Computed values

gaseous AlCl2(hmds), name: (bis(trimethylsilyl)amido)dichloroaluminium by ωB97X-D3(BJ) => Hirshfeld partial charge on aluminum 0.51 e, Hirshfeld atomic charge of each Cl -0.21 e, stockholder charge on the hexamethyldisilazide ligand -0.09 e